Formula; Case; Theory; Average length of the bonds undergoing the stretching vibration [angstrom]; k∥ (Cartesian, interatomic, along the bond) [eV/Å²]
α-cristobalite SiO2(101) with 4.9 single silanols per nm²; band of the symmetric C-H stretch of CH3 bonded to O (3 modes per cell) at the reacting site before the step O-Hf(OMe)3* + H2O → O-Hf(OH)(OMe)2* + MeOH (earlier: Hf(OMe)4 monomer binds at O-H and loses OMe as MeOH), 1.6 nm² cell; r2SCAN+rVV10; 1.095; 29.1